First-principles data

Sn₂OF₅ (C2/m, #12) was studied in r2SCAN+rVV10, where its net spin moment equals 0.0 μB/atom.
BiMg₂O₂(PO₄) (Cmcm, #63) was studied in r2SCAN+rVV10, where its formation energy equals -2.5 eV atom⁻¹.